formula & case & functional & remark & result \\
\hline
amorphous SiO2 slab bearing 4.1 OH per square nanometer of surface & band of the bend of OH bonded to Si (the highest in wavenumber of 4 such; one mode per cell) at the reacting site before the step O-H* + SiMe3(NMe2) → O-SiMe2(NMe2)* + CH4, cell area 1.5 nm² & rev-vdW-DF2 & such values missed their lab check in r2SCAN+rVV10; one small patch, and a learned potential made the glass & harmonic wavenumber 1143 cm-1 \\
Si(001)(2×1)-H & band of the Si-H stretch of SiH2 bonded to two Si (4 modes per cell) at the reacting site before the step H* + H* → H2(g) (with both atoms from the first of two neighbouring top atoms that aren't dimerised (SiH-H and SiH-H); each site atom also has an outer H), cell area 2.4 nm² & r²SCAN+rVV10 & - & harmonic wavenumber (intensity-weighted mean) 2171 cm-1; anharmonic wavenumber (Morse estimate) 2093 cm-1; harmonic wavenumber with D in place of H 1560 cm-1 \\
(0001)-oriented β-Si3N4 with 6.0 NH2 and 6.0 NH surface species per nm² & band of the C-H stretch of CH3 bonded to N (the higher in wavenumber of 2 such; 2 modes per cell) at the reacting site after the step N-H* + SiMe2(NMe2)2 → N-SiMe2(NMe2)* + HNMe2, cell area 1.5 nm² & r²SCAN+rVV10 & such values missed their lab check in r2SCAN+rVV10; the product may have lower forms & harmonic wavenumber (intensity-weighted mean) 2985 cm-1; anharmonic wavenumber (Morse estimate) 2854 cm-1; harmonic wavenumber with D in place of H 2204 cm-1 \\
ferroelectric orthorhombic hafnium oxide & O_{i}–H_{i} center, charge +1, at a 3-fold site of O, C1 symmetry, local vibrational mode: the 4th highest of 4, a bend or wag of H across its bond to O & DFT (r2SCAN) & the structure may be metastable in r2SCAN; may lie within the host's longitudinal optical band & harmonic wavenumber 821 cm-1 \\